DFT results

LiGe (space group I4₁/a, #88) by DFT (r2SCAN) => magnetic moment per atom 0.00 Bohr magnetons per atom
Tl2AgSbSe3 (space group P213) by r2SCAN+rVV10 => magnetic moment per atom 0.00 Bohr magnetons per atom